non-crystalline In–Ga–Zn oxide with [In]:[Ga]:[Zn] = 1:1:2, O vacancy with one H 3.1 Å away (charge 0; as H on metal; the missing O was bonded to 2 Ga and 1 Zn; the metals nearest to the vacant site are In at 1.9 Å, Zn at 2.2 Å, Ga at 2.7 Å, In at 3.0 Å and Ga at 3.1 Å)
functional: HSE06 on r2SCAN geometries
remark: not checked against measurements; a learned potential made the glass; it may ionize in a larger cell; this form is never the stable one in HSE06
standard deviation of the full EPR spectrum due to In, Ga and H hyperfine splittings: 449.7 mT
standard deviation of the complete electron paramagnetic resonance line shape from hyperfine coupling to all indium, gallium and hydrogen nuclei but the single largest contributor: 7.1 mT
spin PR (fraction of the ~160-atom supercell): 0.034

adsorbate-free CuO(111), top Cu atom (originally bonded to 3 O) carrying 2 Cl and 1 PMe3 (the surface has 2 H on its O atoms), in-plane supercell area: 1.39 nm2
functional: r2SCAN+rVV10
remark: a state may be metastable; r2SCAN+rVV10 distorts this crystal's cell
q_Bader(Cu): 0.70 e
Q_Bader(ligands, total): -0.82 e
Δz of the Cu atom (positive outward): 1.69 angstrom
bond length from the Cu atom to its nearest bonded surface atom: 2.00 angstrom
number of surface atoms still bonded to the Cu atom: 1

N at an O vacancy near the interface of amorphous Al2O3 with ZnO(11-20), 0.5 Å from interface 1 on the amorphous Al2O3 side
functional: r2SCAN
remark: one site in one model; the glass itself may hold the carrier; includes a wider rearrangement of the stack; the same calculation in HSE06 missed its lab check
(+1/0) charge transition level above the VBM of ZnO: 0.74 eV

h-BN, beryllium–vacancy complex (BeB–VN), at the measured lattice, charge -1, spin 1/2, about C2v symmetry, nucleus: B with 3 N at 1.43 to 1.44 Å, 2.47 Å from the atom with the most spin
functional: HSE06
remark: in a test radical the isotropic part was over 25% off the all-electron value
isotropic ¹¹B hyperfine coupling constant: 4.39 MHz
b(¹¹B) (A∥ = a + 2b): 3.43 MHz

non-crystalline In–Ga–Zn oxide with [In]:[Ga]:[Zn] = 1:3:6, O atom (bonded to 1 Ga and 3 Zn at 1.92 to 2.08 Å), pristine structure from quench run 5
functional: LAK on r2SCAN geometries
remark: such values missed their lab check; a learned potential made the glass
¹⁷O quadrupolar coupling constant C_Q: 2.41 MHz

reaction of [Sn(H2O)5]²⁺ with NH2OH in water to give [Sn(NH2OH)(H2O)4]²⁺ and H2O, ligand, in any protonation state: hydroxylamine
functional: ωB97M-V/C-PCM//B3LYP-D4 with no outer waters
remark: the same calculation in ωB97M-V/SMD missed its lab check
decadic logarithm of the complexation constant at 25 °C: 6.6

protolytic elimination of HI from TiI4 + HBr to form TiBrI3 in the gas phase
functional: PBE0-D3(BJ)//ωB97X-D3(BJ)
remark: the same calculation in ωB97M-V missed its lab check on activation energies
enthalpy of the singlet transition state relative to the separated reactants at 298 K: 36.4 kJ/mol

a single Au adatom at a B step (with a triangular microfacet) of Rh(111)
functional: r2SCAN+rVV10
remark: this method missed its lab check on metal adatoms; the slab's magnetism may be an artefact
adsorption energy of the adatom attached to the step from the lower terrace, free-atom reference (negative = bound): -4.116 eV

GaN, phosphorus interstitial (P_i), neutral charge state, 1 unpaired electron, defect concentration 1 × 10²⁰ cm⁻³
functional: r2SCAN + T-matrix and Boltzmann transport
remark: this method missed its lab check; leaves out scattering by the defect's spin or reorientation
in-plane (⊥ c) lattice thermal conductivity at 300 K: 96.6 W/m·K
κph(300 K) along c: 104 W/m·K

non-crystalline SiO2 with free OH at an areal density of 1.4 nm⁻², etch step (*O)3Si(OH) + HCl(g) → (*O)2SiCl(OH) + *OH (HCl breaking the Si-O back bond), Si center with Si-O distances of 1.62, 1.63, 1.65 and 1.66 Å before reaction, 1.66 Å bond cleaved, 1.45 nm² simulation cell
functional: transition-state theory on r2SCAN+rVV10
remark: this method missed its lab check on barriers; one patch of a glass that a learned potential made; one site of one small amorphous model; the surface is metastable, as it has a lower form
log10(r/s⁻¹) for barrier crossing per vacant site from the gas at 1 Torr and 25 °C: -5.7
log10(r/s⁻¹) for barrier crossing per vacant site from the gas at 1 Torr and 250 °C: -2.2
log10(r/s⁻¹) for barrier crossing per vacant site from the gas at 1 Torr and 600 °C: -0.3
log10 of the forward rate constant (s⁻¹) at 25 °C, starting from the adsorbed reactant: -1.6
log10 of the forward rate constant (s⁻¹) at 250 °C, starting from the adsorbed reactant: 4.4
log10 of the forward rate constant (s⁻¹) at 600 °C, starting from the adsorbed reactant: 7.5

ZrN (100) surface, bare before adsorption, with 1.2 × 10¹⁴ O atoms/cm² adsorbed, removal of one surface atom as NO(g), in-plane supercell area: 0.84 nm2
functional: rev-vdW-DF2//r2SCAN+rVV10
remark: not checked against measurements; a rebuilt layer, which a real surface needn't reach; an upper bound
energy required for removal at the least strongly held site found, any ligands being taken from the surface: 7.76 eV

the gas-phase dissociation MoOCl(OiPr) → MoO(OiPr) + Cl
functional: CCSD(T)//ωB97X-D3(BJ)
remark: not checked against measurements; some of this molecule's thresholds have a large triples correction
ΔE_diss(0 K): 4.31 eV

Si(100)-(2×1) surface made up of H–Si–Si–NH2 dimers with all NH2 groups on one side of the row, band of the wag of NH2 bonded to Si (the higher in wavenumber of 2 such; one mode per cell) at the reacting site after the step N-H* + MoO2Cl2 → N-MoO2Cl* + HCl, slab model with a cell area of 1.2 nm²
functional: PBEsol
remark: not checked against measurements; the product may have lower forms; rough, from few k-points
in-plane IR intensity per cell (x + y): 360 km/mol

t-ZrO2 (P42/nmc) with 1.56% C on the anion sites and 1.56% compensating O vacancies (per O site), variable-cell relaxation to zero stress, Zr32CO62 supercell
functional: r2SCAN
remark: not checked against measurements
mean optical dielectric constant: 5.22

gas-phase protolysis MgCp2 + HCOOH → Mg(HCOO)Cp + CpH
functional: r2SCAN-D4//ωB97X-D3(BJ)
ΔHr(T = 298 K): -60.9 kJ/mol

the reaction HCHO* → CH2* + O* on Ir(111) precovered with 1.9 hfac per nm², 1.61 nm² cell, hfac: hexafluoroacetylacetonate
functional: r2SCAN+rVV10//rev-vdW-DF2
remark: the same calculation in rev-vdW-DF2 missed its lab check on clean surfaces' barriers; any barrier to entering the layer is left out
transition-state energy relative to the gas-phase reactant: -0.10 eV

monoclinic Ga2O3, sulfur atom occupying an oxygen lattice site (SO), oxygen site having 3 gallium neighbours, mean distance 1.91 Å, excess of spin-up over spin-down worth 1 μB at charge +1 and 0 μB at charge 0
functional: HSE06
remark: one charge is never the lowest (negative U); such energies were too low in their lab check
vertical PL energy, conduction band electron captured by the defect at q = +1: 1.97 eV
vertical optical transition energy for electron ionization at q = 0: 4.04 eV

Ga-Zn-O in the amorphous phase (Ga:Zn at. ratio 1:2), O atom (bonded to 2 Ga and 1 Zn; 3.63 Å from the defect) at an O vacancy with one H 2.4 Å away (charge -1; as H on metal; the missing O was bonded to 1 Ga and 3 Zn; the metals nearest to the vacant site are Zn at 1.6 Å, Ga at 1.8 Å, Zn at 2.0 Å, Zn at 2.5 Å and Zn at 3.5 Å)
functional: LAK on r2SCAN geometries
remark: such values missed their lab check; a learned potential made the glass; metals trap two of the electrons, and in HSE06 such forms are almost never as stable as charge +1
¹⁷O quadrupolar coupling constant C_Q: 5.36 MHz

amorphous In-Ga-Zn oxide (In:Ga:Zn = 1:3:2), Ga atom (bonded to 4 O; 3.85 Å from the defect) at interstitial H (charge +1; as a hydroxyl; nearest metals Zn at 2.4 Å, In at 2.5 Å, Zn at 2.6 Å, Ga at 2.8 Å and Zn at 3.5 Å)
functional: HSE06 on r2SCAN geometries
remark: such values missed their lab check; a learned potential made the glass
⁷¹Ga quadrupolar coupling constant C_Q: 21.2 MHz

oxidation of the Ge–Si bond in the SiGe cluster model GeH2(SiH3)-SiH3 by H2O2 in aqueous solution, 4 extra explicit H2O, [etchant] = 1 M, multistep oxidation pathway
functional: ωB97M-V/C-PCM//B3LYP-D4
remark: this method missed its lab check
free energy of the pre-reaction complex with respect to the isolated reactants at 25 °C: 37.2 kJ/mol
free energy of the intermediate before bond cleavage with respect to the isolated reactants at 25 °C: 110.5 kJ/mol
Gibbs energy of the second transition state relative to the separated reactants (Ge-O forms, Ge-Si breaks, O-O breaks and H transfer, 25 °C): 130.9 kJ/mol
Gibbs free energy of the product complex relative to the separated reactants at 25 °C: -390.3 kJ/mol

non-crystalline In–Ga–Zn oxide with [In]:[Ga]:[Zn] = 1:2:1, O atom (neighbours Ga at 1.90 Å (which has 4 O), Ga at 1.94 Å (4 O), Zn at 2.11 Å (4 O), In at 2.39 Å (5 O)), defect-free, melt-quenched sample 6, broadened by 1 eV, energy scale aligned to the experimental peak of ZnO
functional: LAK with a full core hole on r2SCAN geometries
remark: not checked against measurements; a learned potential made the glass
O K-edge XANES peak height (absolute cross section, peak 1 of 2): 1.46 Mb
σ_abs at O K-edge peak 2 of 2: 0.98 Mb

H at an interstitial site in amorphous Sn-Zn oxide (Sn:Zn = 1:1 at. ratio), model 4 (155 atoms/cell)
functional: r2SCAN
remark: a learned potential made the glass; not checked against measurements
mean O-site energy relative to the most stable form identified, over all O sites, +1 charge state: 0.90 eV
site-to-site energy standard deviation over all O sites, charge +1: 0.36 eV

IrAl3 (space group P63/mmc), (11-20) surface, Na3As-type structure, 17.1 Å slab, relaxed in the 1×1 cell, cut between atomic planes 2.13 Å apart, with Ir and Al outermost on both sides, for the Al atom 0.05 Å below the outermost atom
functional: r2SCAN
atomic displacement along the outward surface normal from the bulk-truncated position: 0.10 angstrom
magnitude of the lateral shift from the unrelaxed bulk position: 0.05 angstrom
q_Bader: 1.30 e
shortest Al-Ir interatomic distance: 2.573 angstrom

monoclinic HfO2 (space group P21/c), Si on Hf's site next to a vacancy of O, on the O site with 3 Hf neighbours at a mean 2.08 Å, net spin 0 μB at charge -2 and 1 μB at charge -3, in a metastable form at charge -3
functional: HISS
remark: a lower electronic state was found; it has rearranged away from the named sites; one charge is never the lowest (negative U); the host also self-traps holes; such values missed their lab check
emission linewidth at 0 K for hole capture by the -3 charge state: 0.46 eV